compound; space group; case; method; result; observed
AuCu2SiS4; I-42m, #121; -; DFT-r2SCAN; "unit cell dimension a 5.422 angstrom; lattice parameter c 10.09 angstrom"; -
ScPb2BiO6; P21/c; (010) surface, 8.8 Å film; DFT (LDA); ionization potential (IP) 6.23 eV; -
CdAt2; R-3m, #166; two-dimensional structure, 1 layer; HSE06+D3; cleaving energy 0.15 J/m²; -
SrIn5 (10-10) surface; P6/mmm, #191; 9.0 Å film; DFT (LDA); work function 3.85 eV; -
TeO2; Pmc21; -; LAK; "strong-absorption onset (α = 10 μm⁻¹) 4.353 eV; reflectance (589 nm) 13.90 %; refractive index at 589 nm 2.189; extinction coefficient k at 589 nm 0.000; refractive index at 193 nm 2.181; extinction coefficient k at 193 nm 1.528"; TeO2 (phase not stated): refractive index 2.26 (at 633 nm, circularly polarised light)
NbMoS2Se2; P-6m2; -; DFT-r2SCAN; electronic density of states near the Fermi level (within about 0.4 eV) 0.475 states/eV per atom; -
MnZnFe4O8; F-43m, #216; neutral Fe vacancy, 28-atom cell; DFT-HSE06; "electronic density of states near the Fermi level (within about 0.4 eV) 0.046 states/eV per atom; electron spin polarization in an energy window around EF 90.06 %; total magnetization of the cell 18 Bohr magnetons; largest atomic spin magnetic moment 3.890 Bohr magnetons"; -
Zr2Ti3RuN6; C2/m, #12; -; PET-OMat-S (machine-learned potential); enthalpy of formation -1.37 eV/atom; -
niobyl arsenate (1 0 0) surface; P4/n, #85; 16.5 Å film; HSE12+SOC; calculated lowest direct band-gap energy E_dir 4.718 eV; -
NbRhP; Pnma, #62; neutral Nb-on-Rh antisite, 24-atom cell, from the pure elements; DFT-r2SCAN; formation energy E_f 0.82 eV; -
ScCuSe2 (0 0 1) surface; C2/m, #12; 11.7 Å film; DFT-HSE06; "mean nearest-neighbour distance 2.503 angstrom; vertical distance between the film's topmost and bottommost nuclei 9.646 angstrom; minimum atomic pair distance r_min 2.444 angstrom"; -
Y4PtZn2Al (11-20) surface; R-3m, #166; 5.0 Å film; DFT-r2SCAN; electronic density of states near the Fermi level (within about 0.2 eV) 0.987 states/eV per atom; -
K2SrThSe4; P2/m, #10; substitutional As on the Se site (next to 3 K, 2 Sr and 1 Th), 1 in 16; r2SCAN+D4; "total magnetization of the cell 1 Bohr magnetons; largest atomic spin magnetic moment 0.570 Bohr magnetons"; -
Na3LiI4; Cmmm, #65; substitutional Pb on the Na site (site 2 of 2), 1 in 12; DFT-PBEsol; total magnetization of the cell 1 Bohr magnetons; -
Ti2Ni2Ag; P4/mbm, #127; substitutional Nb on the Ti site, 1 in 12; DFT-HSE06; electronic density of states near the Fermi level (within about 0.4 eV) 0.535 states/eV per atom; -
Co4Ga3Ge; R3, #146; -; PBEsol+DMFT; "max. long-lived d moment (PM state) 0.331 Bohr magnetons; largest instantaneous d-shell magnetic moment 1.411 Bohr magnetons"; -